crystal & space group & method & remark & result \\
\hline
monoclinic WO$_{5}$Te & Cc & r²SCAN & - & calculated least direct gap 2.83 eV; calculated band gap with spin-orbit coupling 2.71 eV \\
trigonal Re$_{2}$TlCsO$_{8}$ & P-3m1 & HSE06 & - & calculated least direct gap 4.87 eV; calculated band gap with spin-orbit coupling 4.70 eV; calculated least direct gap with spin-orbit coupling 4.71 eV \\
monoclinic UPbNa$_{2}$Br$_{8}$ & P2/m & HSE06 & - & calculated least direct gap 2.28 eV \\
tetragonal ScNaRb$_{2}$Br$_{6}$ & I4/m & r2SCAN+rVV10 & - & calculated least direct gap 3.65 eV \\
C16H15AgClN3 & P-1 & HSE06 & - & calculated least direct gap 3.53 eV; calculated band gap with spin-orbit coupling 3.51 eV \\
monoclinic C$_{10}$H$_{18}$O$_{5}$ & C2 & HSE06 & - & calculated least direct gap 6.71 eV; calculated band gap with spin-orbit coupling 6.71 eV \\
tetragonal NiRa$_{2}$N$_{2}$ & I4/mmm & r²SCAN & - & calculated least direct gap 1.10 eV; calculated band gap with spin-orbit coupling 1.11 eV \\
tetragonal NH$_{4}$Sb$_{4}$F$_{13}$ & I-4 & HSE06 & - & calculated least direct gap 6.30 eV; calculated band gap with spin-orbit coupling 6.02 eV; calculated least direct gap with spin-orbit coupling 6.25 eV \\
PmTeCl & P4/nmm & HSE06 & 4f levels left out & calculated least direct gap 1.01 eV; calculated band gap with spin-orbit coupling 0.70 eV; calculated least direct gap with spin-orbit coupling 0.70 eV \\
monoclinic FeAsP & P2$_{1}$/c & HSE06 & - & calculated least direct gap 1.85 eV; calculated band gap with spin-orbit coupling 1.38 eV \\
rhombohedral CmBN$_{2}$ & R-3c & HSE06 & - & calculated least direct gap 3.40 eV; calculated band gap with spin-orbit coupling 3.17 eV \\
briartite (FeCu$_{2}$GeS$_{4}$) & - & HSE06 & - & calculated least direct gap 2.23 eV \\
tetragonal CuEuLaO$_{4}$ & I4mm & HSE06 & - & calculated least direct gap 2.73 eV \\
rhombohedral Sc$_{7}$BBr$_{12}$ & R-3 & HSE06 & - & calculated least direct gap 0.85 eV \\
PdRhF6 & P21/c & HSE06 & - & calculated least direct gap 1.69 eV \\
monoclinic VKRb$_{2}$Cl$_{6}$ & C2/m & r2SCAN+U+rVV10 & - & calculated least direct gap 1.67 eV \\
hexagonal Sc$_{3}$C$_{2}$Br & P6$_{3}$/mmc & HSE06 & - & calculated least direct gap 1.37 eV; calculated band gap with spin-orbit coupling 1.28 eV \\
triclinic TiRbSe$_{2}$S & P-1 & HSE06 & - & calculated least direct gap 1.39 eV; calculated band gap with spin-orbit coupling 1.34 eV \\
rhombohedral CsRb$_2$KAu$_4$ & R$\bar{3}$m, #166 & HSE06 & - & calculated least direct gap 1.72 eV; calculated band gap with spin-orbit coupling 0.35 eV; calculated least direct gap with spin-orbit coupling 1.27 eV \\
monoclinic CrLiO$_{3}$F & C2/m & HSE06 & - & calculated least direct gap 4.28 eV; calculated band gap with spin-orbit coupling 4.25 eV \\
CsTcF6 & R-3m & HSE06 & - & calculated least direct gap 1.96 eV \\
C8H7CuIN3 & P-1 & r2SCAN+rVV10 & - & calculated least direct gap 1.59 eV; calculated band gap with spin-orbit coupling 1.52 eV \\
KAgHfSeS2 & P21/m & HSE06 & - & calculated least direct gap 1.25 eV; calculated band gap with spin-orbit coupling 1.20 eV; calculated least direct gap with spin-orbit coupling 1.24 eV \\
monoclinic AgYSrSe$_{3}$ & C2/m & HSE06 & - & calculated least direct gap 1.59 eV; calculated band gap with spin-orbit coupling 1.50 eV \\